DFT results

Within HSE06 hybrid DFT, the (C_O + Y_Zr) complex in baddeleyite (ZrO2) (lowest-energy configuration for each charge state) (remark: the supercell may bias an open shell's anisotropy; a charge isn't stable at this strain; not checked against measurements) is found to have a ΔE_form at ε_vol = +1.5% (hydrostatic), q = +2, E_F at VBM of -106 meV. diffusion of the pair of substitutional C and a vacancy on Si sites in bulk C54 TiSi2 was studied in r2SCAN meta-GGA (remark: this method missed its lab check), where its migration energy (E_m) equals 1.34 eV. Within harmonic transition-state theory on rev-vdW-DF2, Ir(acac)(CO)2* → Ir(CO)2* + acac* on Ir(211) with 4.4 Al per nm² preadsorbed (1.82 nm² cell, acac: acetylacetonate) (remark: this method missed its lab check on clean surfaces' barriers; no saddle, as the path falls straight to the products; may be too fast, as any rise to the separated fragments isn't counted) is found to have a base-10 logarithm of the reactive sticking coefficient at 300 °C of 0.0. Within r2SCAN meta-GGA, an O atom (bonded to 2 In, 1 Ga and 1 Zn; 3.50 Å from the defect) at interstitial H (charge -1; as H on metal; nearest metals In at 1.8 Å, In at 2.1 Å, In at 2.8 Å, Ga at 3.1 Å and In at 3.2 Å) in amorphous 2:1:1 indium-gallium-zinc oxide (remark: such values missed their lab check; a learned potential made the glass; usually not the lowest form at this charge) is found to have a ¹⁷O quadrupole coupling constant (C_Q) of 1.69 MHz and a η (EFG) of 0.81. The reaction Ge-Se + HCl → Ge-Cl + H-Se of one molecule with one Ge-Se bond in GeSe2 (amorphous) (one bond selected for low E_TS, r = 2.44 Å, CN(attacked Ge) = 2 Se, CN(leaving Se) = 2 Ge, θ(Ge–Se–Ge) = 94°) was studied in transition-state theory on r2SCAN+rVV10 (remark: not checked against measurements; a learned potential made the glass; the attacked bond doesn't fully break; no tunnelling or back reaction), where its log10 of the attempt frequency in s⁻¹ at 25 °C, including the zero-point energy factor equals 13.6, its log₁₀ k (k in s⁻¹, from the reactant complex, 400 °C) equals 9.2, its log10 per-bond rate (s⁻¹, equilibrated with 1 bar of gas, 400 °C) equals 3.1, its log10 of the attempt frequency in s⁻¹ at 400 °C, including the zero-point energy factor equals 13.0, its log₁₀ k (k in s⁻¹, from the reactant complex, 900 °C) equals 10.7 and its log10 per-bond rate (s⁻¹, equilibrated with 1 bar of gas, 900 °C) equals 4.3. Within r2SCAN+rVV10//rev-vdW-DF2, RhCl(CO)2 on the Al/Rh-terminated (110) surface of RhAl at an initial CH3 coverage of 5.9 nm⁻² (supercell area of 1.01 nm²) (remark: the same calculation in rev-vdW-DF2 missed its lab check on clean surfaces; it may split as it lands; an adsorbed state may be short-lived) is found to have a coverage-induced change in adsorption energy from the clean surface (positive if weaker) of 0.91 eV. An O atom (bonded to 2 In, 1 Ga and 1 Zn; 2.73 Å from the defect) at an O vacancy holding two H (charge +2; as one H on metal and a hydroxyl; the missing O was bonded to 2 In and 2 Zn; nearest metals In at 2.1 Å, In at 2.1 Å, Zn at 2.2 Å, Zn at 2.5 Å and Ga at 3.4 Å) in amorphous InGaZnO4 quenched at 3 K/ps was studied in r2SCAN meta-GGA (remark: such values missed their lab check; a learned potential made the glass), where its ¹⁷O quadrupole coupling constant (C_Q) equals -2.89 MHz and its η (EFG) equals 0.18. A free-standing 1.12 nm thick (101) film of CuAl2 in I4/mcm (18 atomic layers, both faces Al-terminated and cut 0.34 Å above the next Cu layer, with 4.3 H atoms/nm² adsorbed in an ordered layer on the top face, 300 K, current along [010]) was studied in RPBE on rescaled r2SCAN geometries (remark: not checked against measurements), where its G_ball/W equals 7.69 G₀/nm, its area-specific ballistic conductance G_bal/A equals 0.520 ×10¹⁵ S/m², its ballistic conductance per unit area normalised by its bulk value equals 0.552 and its conductivity relative to bulk at the same constant relaxation time equals 0.319. a shorted capacitor of polar (Pca21) Hf0.5Zr0.5O2 (001) between O-ended IrO2(100) electrodes (8 cation planes thick, ordered alloy, rutile IrO2 strained to fit the film, abrupt single-domain model, polarization counted from cubic fluorite, with 1 O added for each outermost cation at its top interface, at the top electrode) was studied in RPBE on r2SCAN+rVV10 geometries (remark: the same calculation in r2SCAN+rVV10 missed its lab check; carriers spilled into the film in r2SCAN+rVV10, so barriers and fields reflect a pinned band edge, not the interface; includes any change in the interface's bonding), where its change in electron Schottky barrier height on polarization reversal (P away from minus toward the electrode) equals -1.16 eV. the surface dissociation step CH3CH(CH3)NCHCNC(CH3)CH3* + * → CH3CH(CH2)NCHCNC(CH3)CH3* + H* on Co/Si-terminated CoSi2(110) was studied in RPBE//rev-vdW-DF2, where its activation energy from the adsorbed reactant equals 1.06 eV. Within r2SCAN+rVV10, one Ta atom on free-standing pristine monolayer 1H-MoS2, at 4% biaxial tension (remark: not checked against measurements; a trap on the path costs more to leave; the highest hop lies on one face, not in the crossing; assumes that the spin changes freely) is found to have a penetration barrier through the sheet from the landing site of 0.92 eV. An O atom (bonded to 1 In and 2 Ga; 3.09 Å from the defect) at an O vacancy holding one H (charge +1; as H on metal; the missing O was bonded to 3 In; nearest metals In at 2.0 Å, In at 2.1 Å, In at 2.4 Å, Ga at 3.1 Å and Zn at 3.3 Å) in amorphous 2:3:1 indium-gallium-zinc oxide was studied in r2SCAN meta-GGA (remark: not checked against measurements; a learned potential made the glass; without the cell's charged background, about 0.2 eV higher per unit of positive charge; with the core hole its sign may differ), where its ΔE_B(O 1s, initial state) with respect to the pristine-film O average equals -0.12 eV and its initial-state contribution to the O 1s binding energy shift, referenced to the same atom with no defect present equals 0.02 eV.